Calculated properties

ωB97M-V//r2SCAN+rVV10 run on hydroxylated monoclinic ZrO2(-111) with 2.3 terminal OH, 2.3 bridging OH and 2.3 H2O per nm², reaction O-H* + Ta(NMe2)5 → O-Ta(NMe2)4* + HNMe2 (first ligand exchange), 1.33 nm² slab cell (remark: not checked against measurements) finished: adsorption energy before reaction (negative if bound) = -1.02 eV, reaction energy (from the separated reactants to the separated products) = -0.70 eV, reaction energy (from the separated reactants to the separated products, at the best site found) = -1.74 eV, reaction energy (from the separated reactants to the adsorbed products, before desorption) = -1.52 eV, desorption energy of the gaseous product = 0.82 eV
RPBE//rev-vdW-DF2 run on Al(CH3O)(CH3)2* → Al(CH3O)(CH3)* + CH3* step on Al-terminated D0₂₃ ZrAl3(110) (remark: this method puts whole depositions too far uphill) finished: reaction energy (each species adsorbed separately) = -0.26 eV
r2SCAN+rVV10//rev-vdW-DF2 run on the reaction HCOO* → CO2* + H* on Rh(100) (remark: the same calculation in rev-vdW-DF2 missed its lab check) finished: activation barrier from the adsorbed reactant = 0.46 eV
harmonic transition-state theory on optB88-vdW//rev-vdW-DF2 run on surface reaction Al(CH3)2* + NiCl2* ⟶ Al(CH3)2Cl* + NiCl* on the Al-terminated NiAl(100) slab (remark: the same calculation in rev-vdW-DF2 missed its lab check on barriers; close to its periodic image, so may depend on the cell's size; further bonds break past the saddle) finished: log10 of the forward rate constant in s⁻¹ (200 °C, per site at unit coverages) = 8.2, log10 of the forward rate constant in s⁻¹ (300 °C, per site at unit coverages) = 9.0, log10 of the forward rate constant in s⁻¹ (400 °C, per site at unit coverages) = 9.5, log10 of the backward rate constant in s⁻¹ (300 °C, per site at unit coverages) = 8.9